{"compound": "α-LiBi", "system": "(110) surface plane, thickness t = 7.1 Å", "method": "r²SCAN", "remark": "doubtful", "WF [eV]": 4.4}